PBEsol gives ordered IrIn0.5Ga0.5 (P4/mmm) (remark: without LO-TO splitting) a highest zone-center phonon of 229 cm-1. r2SCAN gives a (101)-oriented AgTi2 surface (I4/mmm) (8.4 Å film) a work function of 3.44 eV. r2SCAN predicts that a (010)-oriented Ag2AsS3 surface (Imm2) (5.7 Å film) has a density of states within about 0.2 eV of the Fermi level of 0.171 states/eV per atom. r2SCAN predicts that AgAuScY (F-43m) has a density of states within about 0.2 eV of the Fermi level of 0.631 states/eV per atom and a mean Fermi velocity of 4.669 10⁵ m/s. LDA gives the (001) surface of CaTcF6 (Fm-3m) (8.3 Å film) a calculated band gap of 0.00 eV. HSE06 predicts that a neutral Te(Pb) center (site 5 of 6) in Cd2Pb6SeTe7 (Pm) (32-atom cell) has a calculated widest gap near the Fermi level of 0.914 eV and a calculated gap between filled and empty levels of 0.914 eV. r2SCAN+D3(BJ)-ATM gives a neutral F vacancy (site 1 of 3) in a sheet of MgSb2F8 (33-atom cell) a calculated widest gap near the Fermi level of 2.565 eV and a calculated gap between filled and empty levels of 1.800 eV. HSE06 predicts that a neutral In(Ag) center in Ga2InAg (P4/mmm) (32-atom cell, from the pure elements) (remark: doubtful: it includes the strain energy of another functional's geometry) has a formation energy of 0.20 eV. PBEsol gives a (11-20)-oriented Ni3Co surface (P-6m2) (4.9 Å film) a density of states within about 0.2 eV of the Fermi level of 1.643 states/eV per atom, a spin polarisation near the Fermi level of -74.66 % and a largest spin moment on one atom of 1.970 μB. vdW-DF2 predicts that a Zn(Al) center in ordered In0.6Al0.4P (C2/m) (1 in 6) has a density of states within about 0.4 eV of the Fermi level of 0.469 states/eV per atom. PBEsol predicts that a Hf(Zr) center (6-fold site) in WZrC2 (P3) (1 in 9) has a density of states within about 0.4 eV of the Fermi level of 0.413 states/eV per atom. HSE06 predicts that K2AuBr5 (C2/m) has a density of 3.867 g/cm³, a mean distance to the nearest neighbour of 2.731 Å, a lattice constant a of 9.853 Å, a lattice constant b of 8.813 Å, a lattice constant c of 7.725 Å and a β of the conventional cell of 120.3 °.